DFT results

With DFT-PBEsol, we obtain for w-AlN:Sc with Sc at 37.5% of cation sites (relaxed lattice parameters and positions (zero stress), one Al30Sc18N48 SQS, no configurational averaging) (remark: the same calculation in r2SCAN+rVV10 missed its lab check) an optical permittivity perpendicular to c of 5.49 and an optical permittivity along c of 5.83.
With DFT (r2SCAN), we obtain for wurtzite ZnO with Be on 25% of the cation sites (stress-free, one quasi-random Zn36Be12O48 cell) (remark: the same calculation in r2SCAN+rVV10 missed its lab check) an optical permittivity perpendicular to c of 3.85 and an optical permittivity along c of 3.93.
With DFT-PBEsol, we obtain for wurtzite GaN alloyed with Li and Si at 12.5% and 25% of the cation sites, respectively (relaxed lattice parameters and positions (zero stress), one Ga30Si12Li6N48 SQS, no configurational averaging) (remark: the same calculation in r2SCAN+rVV10 missed its lab check) an optical permittivity perpendicular to c of 5.41 and an optical permittivity along c of 5.63.
With DFT (LDA), we obtain for wurtzite AlN with B on 12.5% of the cation sites and Gd on 12.5% of the cation sites (stress-free, one quasi-random Al36B6Gd6N48 cell) (remark: the same calculation in r2SCAN+rVV10 missed its lab check) an optical permittivity perpendicular to c of 5.22 and an optical permittivity along c of 5.31.
Calculations on w-Al0.75Sc0.25N:Y with Y at 8.33% of cation sites ((0001) film, 0% epitaxial strain, one Al32Sc12Y4N48 SQS supercell) with r2SCAN+rVV10 (remark: this method missed its lab check) yield an optical permittivity perpendicular to c of 5.04 and an optical permittivity along c of 5.22.
Calculations on w-AlN:La with La at 25% of cation sites (relaxed lattice parameters and positions (zero stress), one Al36La12N48 SQS, no configurational averaging) with DFT-PBEsol (remark: the same calculation in r2SCAN+rVV10 missed its lab check) yield an optical permittivity perpendicular to c of 6.18 and an optical permittivity along c of 6.23.
Calculations on w-Al0.67Sc0.33N:Lu with Lu at 12.5% of cation sites (relaxed lattice parameters and positions (zero stress), one Al26Sc16Lu6N48 SQS, no configurational averaging) with hybrid DFT (HSE06) (remark: the same calculation in r2SCAN+rVV10 missed its lab check) yield an optical permittivity perpendicular to c of 4.96 and an optical permittivity along c of 5.20.
With r2SCAN+rVV10, we obtain for wurtzite Al0.75Sc0.25N with Mg on 2.08% of the cation sites and O on 2.08% of the anion sites (stress-free, one quasi-random Al35Sc12MgN47O cell) (remark: this method missed its lab check) an optical permittivity perpendicular to c of 4.77 and an optical permittivity along c of 4.96.
With DFT (LDA), we obtain for wurtzite ZnO with uncompensated vacancies on 2.08% of the O sites (stress-free, Zn48O47 cell) (remark: the same calculation in r2SCAN+rVV10 missed its lab check) an optical permittivity perpendicular to c of 4.92 and an optical permittivity along c of 5.02.
Calculations on w-AlN:Nd with Nd at 16.7% of cation sites (relaxed lattice parameters and positions (zero stress), one Al40Nd8N48 SQS, no configurational averaging) with DFT-PBEsol (remark: the same calculation in r2SCAN+rVV10 missed its lab check) yield an optical permittivity perpendicular to c of 5.50 and an optical permittivity along c of 5.62.
Calculations on wurtzite GaN doped with Ti (18.8% of cation sites), charge-compensated by cation vacancies (6.25% of cation sites) (relaxed lattice parameters and positions (zero stress), one Ga36Ti9N48 SQS, no configurational averaging) with hybrid DFT (HSE06) (remark: the same calculation in r2SCAN+rVV10 missed its lab check) yield an optical permittivity perpendicular to c of 5.38 and an optical permittivity along c of 5.59.
Calculations on w-GaN:Gd with Gd at 50% of cation sites (relaxed lattice parameters and positions (zero stress), one Ga24Gd24N48 SQS, no configurational averaging) with r2SCAN+rVV10 (remark: this method missed its lab check) yield an optical permittivity perpendicular to c of 6.39 and an optical permittivity along c of 6.47.
With r2SCAN+rVV10, we obtain for w-AlN:Lu with Lu at 8.33% of cation sites ((0001) film, -2% epitaxial strain, one Al44Lu4N48 SQS supercell) (remark: this method missed its lab check) an optical permittivity perpendicular to c of 4.39 and an optical permittivity along c of 4.60.
With DFT (LDA), we obtain for wurtzite GaN with Be on 4.17% of the cation sites and O on 4.17% of the anion sites (stress-free, one quasi-random Ga46Be2N46O2 cell) (remark: the same calculation in r2SCAN+rVV10 missed its lab check) an optical permittivity perpendicular to c of 5.55 and an optical permittivity along c of 5.71.
Calculations on w-Al0.75Sc0.25N:Y with Y at 12.5% of cation sites (relaxed lattice parameters and positions (zero stress), one Al30Sc12Y6N48 SQS, no configurational averaging) with DFT (LDA) (remark: the same calculation in r2SCAN+rVV10 missed its lab check) yield an optical permittivity perpendicular to c of 5.55 and an optical permittivity along c of 5.83.
With DFT-PBEsol, we obtain for wurtzite AlN with Sr on 25% of the cation sites and Zr on 25% of the cation sites (stress-free, one quasi-random Al24Sr12Zr12N48 cell) (remark: the same calculation in r2SCAN+rVV10 missed its lab check) an optical permittivity perpendicular to c of 6.25 and an optical permittivity along c of 6.36.
With DFT (LDA), we obtain for wurtzite AlN with La on 8.33% of the cation sites ((0001) film at -1% biaxial strain, one quasi-random Al44La4N48 cell) (remark: the same calculation in r2SCAN+rVV10 missed its lab check) an optical permittivity perpendicular to c of 5.01 and an optical permittivity along c of 5.20.
Calculations on wurtzite AlN doped with Zr (6.25% of cation sites), charge-compensated by cation vacancies (2.08% of cation sites) ((0001) film, -3% epitaxial strain, one Al44Zr3N48 SQS supercell) with DFT (r2SCAN) (remark: the same calculation in r2SCAN+rVV10 missed its lab check) yield an optical permittivity perpendicular to c of 4.39 and an optical permittivity along c of 4.66.
With DFT (LDA), we obtain for w-AlN:In with In at 8.33% of cation sites (relaxed lattice parameters and positions (zero stress), one Al44In4N48 SQS, no configurational averaging) (remark: the same calculation in r2SCAN+rVV10 missed its lab check) an optical permittivity perpendicular to c of 4.66 and an optical permittivity along c of 4.88.
With r2SCAN+rVV10, we obtain for wurtzite AlN with Be on 18.8% of the cation sites and compensating vacancies on 6.25% of the N sites (relaxed lattice parameters and positions (zero stress), one Al39Be9N45 SQS, no configurational averaging) (remark: this method missed its lab check) an optical permittivity perpendicular to c of 4.17 and an optical permittivity along c of 4.37.
With DFT-PBEsol, we obtain for wurtzite ZnO alloyed with Li and B at 4.17% and 4.17% of the cation sites, respectively (relaxed lattice parameters and positions (zero stress), one Zn44Li2B2O48 SQS, no configurational averaging) (remark: the same calculation in r2SCAN+rVV10 missed its lab check) an optical permittivity perpendicular to c of 4.92 and an optical permittivity along c of 4.98.
With r2SCAN+rVV10, we obtain for wurtzite GaN alloyed with Zn and Ti at 8.33% and 8.33% of the cation sites, respectively ((0001) film, +2% epitaxial strain, one Ga40Zn4Ti4N48 SQS supercell) (remark: this method missed its lab check) an optical permittivity perpendicular to c of 5.91 and an optical permittivity along c of 6.12.
With DFT-PBEsol, we obtain for wurtzite Al0.75Sc0.25N with Mg on 4.17% of the cation sites and Zr on 4.17% of the cation sites (stress-free, one quasi-random Al32Sc12Zr2Mg2N48 cell) (remark: the same calculation in r2SCAN+rVV10 missed its lab check) an optical permittivity perpendicular to c of 5.39 and an optical permittivity along c of 5.70.
Calculations on wz-AlN containing substitutional C and O at anion-site fractions of 4.17% and 4.17%, respectively (no external stress, supercell composition Al48C2N44O2) with DFT (r2SCAN) (remark: the same calculation in r2SCAN+rVV10 missed its lab check) yield an optical permittivity perpendicular to c of 4.23 and an optical permittivity along c of 4.43.
Calculations on w-AlN:Nd with Nd at 25% of cation sites (relaxed lattice parameters and positions (zero stress), one Al36Nd12N48 SQS, no configurational averaging) with hybrid DFT (HSE06) (remark: the same calculation in r2SCAN+rVV10 missed its lab check) yield an optical permittivity perpendicular to c of 5.15 and an optical permittivity along c of 5.20.
Calculations on wurtzite Al0.75Sc0.25N alloyed with Ca and Zr at 2.08% and 2.08% of the cation sites, respectively (relaxed lattice parameters and positions (zero stress), one Al34Sc12ZrCaN48 SQS, no configurational averaging) with DFT-PBEsol (remark: the same calculation in r2SCAN+rVV10 missed its lab check) yield an optical permittivity perpendicular to c of 5.33 and an optical permittivity along c of 5.59.
With DFT (r2SCAN), we obtain for wurtzite AlN alloyed with In and Y at 4.17% and 4.17% of the cation sites, respectively (relaxed lattice parameters and positions (zero stress), one Al44In2Y2N48 SQS, no configurational averaging) (remark: the same calculation in r2SCAN+rVV10 missed its lab check) an optical permittivity perpendicular to c of 4.41 and an optical permittivity along c of 4.58.
Calculations on w-Al0.75Sc0.25N:La with La at 8.33% of cation sites ((0001) film, -3% epitaxial strain, one Al32Sc12La4N48 SQS supercell) with DFT (r2SCAN) (remark: the same calculation in r2SCAN+rVV10 missed its lab check) yield an optical permittivity perpendicular to c of 5.26 and an optical permittivity along c of 5.40.
Calculations on wurtzite ZnO alloyed with Li and Y at 16.7% and 16.7% of the cation sites, respectively (relaxed lattice parameters and positions (zero stress), one Zn32Li8Y8O48 SQS, no configurational averaging) with DFT (r2SCAN) (remark: the same calculation in r2SCAN+rVV10 missed its lab check) yield an optical permittivity perpendicular to c of 3.89 and an optical permittivity along c of 3.93.
Calculations on w-GaN:In with In at 8.33% of cation sites ((0001) film, -1% epitaxial strain, one Ga44In4N48 SQS supercell) with DFT-PBEsol (remark: the same calculation in r2SCAN+rVV10 missed its lab check) yield an optical permittivity perpendicular to c of 5.96 and an optical permittivity along c of 6.24.
Calculations on wurtzite Zn0.67Mg0.33O with S on 2.08% of the anion sites (stress-free, one quasi-random Zn32Mg16O47S cell) with r2SCAN+rVV10 (remark: this method missed its lab check) yield an optical permittivity perpendicular to c of 3.71 and an optical permittivity along c of 3.78.
Calculations on w-AlN:Lu with Lu at 8.33% of cation sites (relaxed lattice parameters and positions (zero stress), one Al44Lu4N48 SQS, no configurational averaging) with DFT (LDA) (remark: the same calculation in r2SCAN+rVV10 missed its lab check) yield an optical permittivity perpendicular to c of 4.71 and an optical permittivity along c of 4.93.